[r²SCAN-D4//ωB97X-D3(BJ)] gas-phase silylation reaction RuF5 + Si2Cl6 → Ru(SiCl3)F4 + SiCl3F (remark: not checked against measurements; a species has a lower, rearranged form): reaction enthalpy ΔHr (298 K) = -262.6 kJ/mol
[PW6B95-D3(BJ)//ωB97X-D3(BJ)] gas-phase ligand exchange Cu(P(CH3)3)(acac) + AlCl3 → Cu(P(CH3)3)Cl + Al(acac)Cl2, acac: acetylacetonate (remark: not checked against measurements): reaction enthalpy ΔHr (298 K) = -185.7 kJ/mol
[PBE0-D3(BJ)//ωB97X-D3(BJ)] gas-phase silylation reaction MoCl5 + Si2Cl6 → Mo(SiCl3)Cl4 + SiCl4 (remark: not checked against measurements; an atom bridges the metal and another atom in the product): reaction enthalpy ΔHr (298 K) = -38.9 kJ/mol
[PW6B95-D3(BJ)//ωB97X-D3(BJ)] gas-phase ligand exchange MoOCl3 + HN(CH3)2 → MoO(N(CH3)2)Cl2 + HCl (remark: the same calculation in ωB97M-V missed its lab check on transition metals' reaction enthalpies): reaction enthalpy ΔHr (298 K) = -1.7 kJ/mol
[CCSD(T)//ωB97X-D3(BJ)] formation of RuO(CH2CHCHCH2)(CO)2 and N2 from Ru(CH2CHCHCH2)(CO)2 and N2O by gas-phase O-atom transfer (remark: the same calculation in ωB97M-V missed its lab check on transition metals' reaction enthalpies): reaction enthalpy ΔHr (298 K) = -130.4 kJ/mol
[CCSD(T)//ωB97X-D3(BJ)] the gas-phase protolysis W(NH2)2Br3 + NH3 → W(NH2)3Br2 + HBr (remark: the same calculation in ωB97M-V missed its lab check on transition metals' reaction enthalpies; strong spin-orbit coupling is left out): reaction enthalpy ΔHr (298 K) = 27.9 kJ/mol
[r²SCAN-D4//ωB97X-D3(BJ)] the gas-phase protolysis Ir(hfac)(CO)2 + HCOOH → Ir(HCOO)(CO)2 + Hhfac, Hhfac: hexafluoroacetylacetone (enol), hfac: hexafluoroacetylacetonate (remark: the same calculation in ωB97M-V missed its lab check on transition metals' reaction enthalpies): reaction enthalpy ΔHr (298 K) = 54.0 kJ/mol
[r²SCAN-D4//ωB97X-D3(BJ)] vapor-phase SiF2 insertion into a bond of SiH(CH3)3 producing CH3Si(CH3)2SiHF2: reaction enthalpy ΔHr (298 K) = -139.2 kJ/mol
[PBE0-D3(BJ)//ωB97X-D3(BJ)] reaction of SiH2Br2 with H2 to form SiH3Br and HBr in the gas phase: reaction enthalpy ΔHr (298 K) = 75.7 kJ/mol
[r²SCAN-D4//ωB97X-D3(BJ)] gas-phase formation of TiH3F and SiH3F from TiH2F2 and SiH4 via ligand exchange (remark: not checked against measurements): reaction enthalpy ΔHr (298 K) = 120.6 kJ/mol
[PBE0-D3(BJ)//ωB97X-D3(BJ)] the gas-phase oxidative addition RhCl(CO) + H2S → RhH(SH)Cl(CO) (remark: the same calculation in ωB97M-V missed its lab check on transition metals' reaction enthalpies): reaction enthalpy ΔHr (298 K) = -105.2 kJ/mol
[PW6B95-D3(BJ)//ωB97X-D3(BJ)] vapor-phase GeH2 insertion into a bond of SiH2Cl2 producing GeH2ClSiH2Cl: reaction enthalpy ΔHr (298 K) = -144.1 kJ/mol
[ωB97M-V//ωB97X-D3(BJ)] gas-phase formation of ZrH3F and AlH2F from ZrH2F2 and AlH3 via ligand exchange (remark: not checked against measurements): reaction enthalpy ΔHr (298 K) = 52.9 kJ/mol, ΔG of reaction at 100 °C and 1 bar = 50.1 kJ/mol, ΔG of reaction at 200 °C and 1 bar = 49.4 kJ/mol, ΔG of reaction at 300 °C and 1 bar = 48.6 kJ/mol, ΔG of reaction at 400 °C and 1 bar = 47.8 kJ/mol
[r²SCAN-D4//ωB97X-D3(BJ)] formation of Nb(CH3O)4(HCHO) and NH3 from Nb(CH3O)5 and NH2 via gas-phase abstraction (remark: the same calculation in ωB97M-V missed its lab check on transition metals' reaction enthalpies): reaction enthalpy ΔHr (298 K) = -66.5 kJ/mol
[CCSD(T)//ωB97X-D3(BJ)] reaction of Al(CH3O)2Cl with CH3OH to form Al(CH3O)3 and HCl in the gas phase: reaction enthalpy ΔHr (298 K) = 23.8 kJ/mol
[ωB97M(2)//PBE0-D3(BJ)] the gas-phase reaction CH2CCHCHCHCCH → CHCCHCCHCCH + H2 (remark: not checked against measurements): heat of reaction, ΔH, at 298 K = 202.6 kJ/mol
[ωB97M-V//ωB97X-D3(BJ)] gas-phase protolysis Ru(MeCp)2 + HCl → Ru(MeCp)Cl + MeCpH, MeCpH: 1-methylcyclopentadiene (remark: this method missed its lab check on transition metals' reaction enthalpies): reaction enthalpy ΔHr (298 K) = 193.5 kJ/mol, ΔG of reaction at 100 °C and 1 bar = 165.9 kJ/mol, ΔG of reaction at 200 °C and 1 bar = 159.1 kJ/mol, ΔG of reaction at 300 °C and 1 bar = 152.5 kJ/mol, ΔG of reaction at 400 °C and 1 bar = 146.1 kJ/mol
[PW6B95-D3(BJ)//ωB97X-D3(BJ)] reaction of WCl5I with HI to form WCl4I2 and HCl in the gas phase (remark: the same calculation in ωB97M-V missed its lab check on transition metals' reaction enthalpies): reaction enthalpy ΔHr (298 K) = 0.7 kJ/mol
[PW6B95-D3(BJ)//ωB97X-D3(BJ)] the gas-phase abstraction Cu(Me-amd) + OH → Cu(CH3NC(CH3)NCH2) + H2O, Me-amd: N,N'-dimethylacetamidinate (remark: the same calculation in ωB97M-V missed its lab check on transition metals' reaction enthalpies): reaction enthalpy ΔHr (298 K) = -165.5 kJ/mol
[ωB97M-V//ωB97X-D3(BJ)] the gas-phase protolysis PtF6 + HBr → PtBrF5 + HF (remark: this method missed its lab check on transition metals' reaction enthalpies; strong spin-orbit coupling is left out): reaction enthalpy ΔHr (298 K) = -141.7 kJ/mol, ΔG of reaction at 100 °C and 1 bar = -148.7 kJ/mol, ΔG of reaction at 200 °C and 1 bar = -150.4 kJ/mol, ΔG of reaction at 300 °C and 1 bar = -152.1 kJ/mol, ΔG of reaction at 400 °C and 1 bar = -153.8 kJ/mol
[PW6B95-D3(BJ)//ωB97X-D3(BJ)] formation of B(CH2)(CH3)2 and OH from B(CH3)3 and a free O atom via gas-phase abstraction: reaction enthalpy ΔHr (298 K) = -27.4 kJ/mol
[ωB97M-V//ωB97X-D3(BJ)] gas-phase oxygen transfer Cu(hfac) + N2O → CuO(hfac) + N2, hfac: hexafluoroacetylacetonate (remark: this method missed its lab check on transition metals' reaction enthalpies): reaction enthalpy ΔHr (298 K) = -36.2 kJ/mol, ΔG of reaction at 100 °C and 1 bar = -38.8 kJ/mol, ΔG of reaction at 200 °C and 1 bar = -39.2 kJ/mol, ΔG of reaction at 300 °C and 1 bar = -39.7 kJ/mol, ΔG of reaction at 400 °C and 1 bar = -40.2 kJ/mol
[PBE0-D3(BJ)//ωB97X-D3(BJ)] gas-phase abstraction Nb((CH3)3CN)(N(CH3)2)3 + OH → Nb((CH3)3CN)(CH3NCH2)(N(CH3)2)2 + H2O (remark: the same calculation in ωB97M-V missed its lab check on transition metals' reaction enthalpies): reaction enthalpy ΔHr (298 K) = -121.4 kJ/mol
[PBE0-D3(BJ)//ωB97X-D3(BJ)] reaction of TaBr5 with CH3CH2OH to form Ta(CH3CH2O)Br4 and HBr in the gas phase (remark: the same calculation in ωB97M-V missed its lab check on transition metals' reaction enthalpies): reaction enthalpy ΔHr (298 K) = -38.3 kJ/mol